{"compound": "MoCrSi2S2", "space_group": "P2/m, no. 10", "method": "GGA-PBEsol", "remark": "not the ground state", "⟨dNN⟩ (Si site, 3-fold coordination) [Å]": 2.509}